compound; case; method; remark; first vertical ionization energy [eV]; IP_ad (cation rearranges during geometry optimization) [eV]; EA_vert [eV]; E(neutral) − E(anion) at the anion's equilibrium geometry [eV]
gaseous NHtBu; name: tert-butylaminyl radical; r²SCAN-D4//ωB97X-D3(BJ); not checked against measurements; 9.60; 5.04; 0.47; 0.70